Within GFN1-xTB (tight binding), ordered Si0.5Sn0.5 (P4_122, no. 91) (+1.8% [100]/[001] shear strain) is found to have a strain energy of -7.422 meV per atom and a shear stress τ of -0.130 GPa.